Calculated properties

atomic N adsorbed on GaAs(100)-(2×2), ending in As dimers with one H each, coverage 0.78 per nm² by r2SCAN+rVV10 (remark: at best metastable, as a reacted form is lower in r2SCAN+rVV10; a bond of the surface opens) → closest bonding distance of adsorbate N to surface Ga 1.92 Å, closest bonding distance of adsorbate N to surface As 1.82 Å